* H-terminated Si(001)-2×1 (except at the reaction site), reaction Ga(C2H5)2* → GaH(C2H5)* + C2H4(g) (β-hydride elimination; the group's β H atom goes to the Ga atom that bore the alkyl) at the two atoms of one dimer (Si-Ga(C2H5)2 and Si-H), simulation cell of area 2.36 nm²: HSE06-D3(BJ)//r²SCAN+rVV10 with a CCSD(T) cluster correction (remark: not checked against measurements; the products lie above the transition state; the saddle covers only part of the step) activation barrier (from the start of the path) 1.52 eV, overall barrier (largest rise from any state to a later one, desorption included) 1.52 eV
* amorphous SiO2 surface bearing 4.1 OH groups per nm², reaction O-H* + O-Sn(NMe2)3* → (O)2Sn(NMe2)2* + HNMe2 (later ligand exchange; following O-H* + Sn(NMe2)4 → O-Sn(NMe2)3* + HNMe2; the grafted Sn is bonded to one O of the surface), surface supercell of 1.45 nm²: r²SCAN+rVV10 (remark: this method missed its lab check on barriers; one patch of a glass that a learned potential made) activation barrier 0.34 eV, reverse barrier (from the adsorbed products) 0.89 eV, overall barrier (largest rise from any state to a later one, desorption included) 0.92 eV